Computed values

With HISS, we obtain for CsGeBrI2 [P1, No. 1] a theoretical max. energy gap near EF of 1.764 eV and a theoretical energy gap between occupied and unoccupied states of 1.764 eV.